crystal	system	method	d$_{avg}$ of the bonds involved in the stretching mode [angstrom]	Cartesian interatomic force constant along the bond [eV/Å²]
Q³ α-cristobalite SiO$_2$(101) surface (4.9 SiOH nm⁻²)	band of the Hf-O stretch of O bonded to C and Hf (mixed with the O-C stretch of CH3 bonded to O; 2 modes per cell) at the reacting site before the step O-Hf(OMe)3* + H2S → O-Hf(OMe)2(SH)* + MeOH (earlier: Hf(OMe)4 monomer binds at O-H and loses OMe as MeOH), 1.6 nm² cell	r2SCAN+rVV10	1.953	20.1